We ran HISS on Ti6CuRhPt4 (space group No. 69) and found that its density of states within about 0.4 eV of the Fermi level is 0.738 states/eV per atom.
When Ba3Mn2FeO9 (space group No. 156) ((0001) in-plane biaxial strain of +1.5%, no out-of-plane cell relaxation) is calculated with BEEF-vdW, the density of states within about 0.4 eV of the Fermi level is 0.470 states/eV per atom, the spin polarisation near the Fermi level is 26.26 % and the largest spin moment on one atom is 3.284 μB.